{"formula": "In2O3", "sg": "Ia-3", "case": "bixbyite-type structure, in shear on (011) along [11-1], other stresses relaxed", "xc": "r2SCAN meta-GGA", "strain along the plane normal under 1.4% shear [%]": 0.0, "strain along the plane normal under 3.5% shear [%]": 0.0, "strain along the plane normal under 7% shear [%]": -0.1, "strain along the plane normal under 10.5% shear [%]": -0.2, "strain along the plane normal under 14% shear [%]": -0.3, "strain along the plane normal under 17.5% shear [%]": -0.4}